Simulation summary

W2C (tungsten semicarbide) [P-31m], tantalum at the tungsten position (Ta_W), Δμi ≤ 0 and vacancy E_f ≥ 0 as the only bounds on the rich limits, no limits from other compounds
functional: optB86b-vdW on r2SCAN geometries
remark: not checked against measurements
solution energy (W-rich, Ta from bulk Ta): -1.06 eV
solution energy (C-rich, Ta from bulk Ta): -1.14 eV